[GGA-PBEsol] Sr2MnZnO2Se2 (P3m1): largest spin moment on one atom = 4.194 μB, median energy of the optical transitions = 5.672 eV
[M06-SX] PrSCl (P4/nmm): largest spin moment on one atom = 1.908 μB
[HSE06 hybrid DFT] CaMnO2 (calcium manganese oxide) (Pmmn, No. 59), (4,4) superlattice (remark: not the ground state): largest spin moment on one atom = 4.583 μB
[WC] VSnO4 (Cmmm), 1 + 1 superlattice: largest spin moment on one atom = 0.882 μB
[EV93] Li2MnBr4 (lithium manganese bromide) (Cmmm, No. 65): largest spin moment on one atom = 4.447 μB, magnetocrystalline anisotropy (positive for an easy axis) = -0.006 meV/atom, magnetocrystalline anisotropy per volume (positive for an easy axis) = -0.045 MJ/m³, orbital moment of the most magnetic element = 0.008 μB
[r2SCAN meta-GGA] Eu2HFCl2 (P21/m), 2 + 2 superlattice: largest spin moment on one atom = 6.590 μB
[HSE06 hybrid DFT] Al2CoIr2FeMn2 (P-4m2, No. 115): largest spin moment on one atom = 3.946 μB
[HSE06 hybrid DFT] MnSe (P63/mmc) (remark: not the ground state): largest spin moment on one atom = 4.443 μB
[HSE06 hybrid DFT] Eu4Bi2O (europium bismuth oxide) (I4/mmm, No. 139): largest spin moment on one atom = 6.735 μB
[HSE03] MnPtS4 (manganese platinum sulfide) (C2/m, No. 12): largest spin moment on one atom = 3.492 μB
[optB88-vdW+U+SOC] zircon-type GdAsO4: largest spin moment on one atom = 6.795 μB, largest orbital moment on one atom, in size = 0.009 μB
[GGA-PBEsol] SrCaVO3 (P2/c), 2 + 2 superlattice (remark: not the ground state): largest spin moment on one atom = 2.206 μB